Calculations on LaCo (P6_3/mmc, No. 194) (-1% biaxial strain in the (0001) plane) with PBEsol+SOC yield a density of states within about 0.2 eV of the Fermi level of 0.736 states/eV per atom, a largest spin moment on one atom of 0.658 μB and a largest orbital moment on one atom, in size of 0.026 μB. Calculations on rhombohedral lithium niobate (R3c, No. 161) with r2SCAN-L yield a calculated band gap of 3.72 eV. In experiments on it, the band gap is 4.0 eV (approximate value). With HISS, we obtain for C6H6N4O2 (P-1, No. 2) (-1.5% biaxial strain in the (001) plane) (remark: doubtful) an electron effective mass of 2.42 electron masses. With rVV10, we obtain for fcc argon (Fm-3m, No. 225) (+1.6% biaxial strain in the (111) plane, other dimensions held) (remark: doubtful) a hole mass (harmonic mean over directions) of 2.433 m_e. Calculations on MgIn2S4 (magnesium indium sulfide) (R-3m, No. 166) with r2SCAN+D3(BJ) yield an elastic constant C13 of 16.92 GPa, an elastic constant C33 of 51.04 GPa, an elastic constant C44 of 11.43 GPa and a Poisson's ratio (Hill average) of 0.298. Calculations on VWSe3Te (C2/m, No. 12) with rev-vdW-DF2 yield a volume of 21.9 Å³ per atom. Calculations on Cu5Ni3 (Cmmm, No. 65) with LDA yield a density of states within about 0.2 eV of the Fermi level of 0.935 states/eV per atom. Calculations on Ag9Cu (P4/m, No. 83) with PET-OMAD-S (machine-learned potential) (remark: without LO-TO splitting) yield a highest zone-center phonon of 180 cm⁻¹. Calculations on A15-type V3Ge (+5.4% shear strain between [110] and [001]) with LDA yield a density of states within about 0.2 eV of the Fermi level of 1.446 states/eV per atom. Calculations on Ir7Sn (Fm-3m, No. 225) with PET-MAD-S 1.6 (machine-learned potential) yield a bulk modulus of 280 GPa. With MACE-MPA-0 (machine-learned potential), we obtain for Zr2Cd3Ga (Fmmm) a formation energy of -0.17 eV per atom. With PBEsol, we obtain for Hf2CAs (P63/mmc) (-2% biaxial strain in the (0001) plane) a volume of 15.2 Å³ per atom. Calculations on TaIr (Pnma, No. 62) (on the lattice of TaCo) with BEEF-vdW yield a density of states within about 0.2 eV of the Fermi level of 0.482 states/eV per atom. Calculations on BaSrPbF6 (Imm2, No. 44) (+2% uniaxial strain along [100]) with PET-OMat-S (machine-learned potential) yield a volume of 18.6 Å³ per atom. Calculations on Sn2PtS6 (P-3m1) with r2SCAN+D3(BJ) yield a bulk modulus of 41 GPa. With HSE06, we obtain for BaSrScSbO6 (R3, No. 146) a volume of 13.5 Å³ per atom. Calculations on Pb4SnS5 (R-3m, No. 166) (+2.25% shear strain between [11-20] and [1-100]) with PET-OMAD-S (machine-learned potential) yield an energy relative to the unstrained cell of 1.184 meV/atom and a shear stress of 0.660 GPa. Calculations on B6NP4As (P3m1, No. 156) with WC yield a calculated smallest direct gap of 0.274 eV. Calculations on Nb3Cr2Mo4 (P-3m1, No. 164) with r2SCAN (remark: doubtful) yield a density of states within about 0.2 eV of the Fermi level of 0.619 states/eV per atom. With r2SCAN+D3(BJ), we obtain for TiRh2Al5 (Cm, No. 8) (+0.8% uniaxial strain along [001]) a volume of 14.6 Å³ per atom. Calculations on SrIn2CdCl6 (R3, No. 146) with r2SCAN yield an elastic constant C13 of 17.00 GPa, an elastic constant C33 of 19.74 GPa, an elastic constant C44 of 6.86 GPa, a Poisson's ratio (Hill average) of 0.407, a longitudinal speed of sound in a polycrystal of 2.819 km/s and a transverse speed of sound in a polycrystal of 1.117 km/s. Calculations on W2VTe4Se2 (P3m1, No. 156) with rVV10 yield a magnetic moment of 0.11 μB per atom. With r2SCAN, we obtain for TiCoPtAl (I-4m2, No. 119) a lattice constant a of 3.929 Å, a lattice constant c of 7.026 Å, a density of 10.07 g/cm³ and a mean distance to the nearest neighbour of 2.635 Å. With r2SCAN, we obtain for InGa6N4As3 (R3m, No. 160) (+0.5% biaxial strain in the (0001) plane) a volume of 16.6 Å³ per atom.